| crystal | case | functional | remark | overall reaction energy per atom removed [eV] |
|---|---|---|---|---|
| fluorinated α-Al2O3(0001), with 15.3 F per nm² | reaction Al* + 3 F* + 3 Zn(C2H5)2(g) → Al vacancy + Al(C2H5)3(g) + 3 ZnF(C2H5)(g) at a top Al atom (originally bonded to 3 O and 3 F), 1.37 nm² cell | r2SCAN+rVV10 | this method missed its lab check on which materials etch | 7.17 |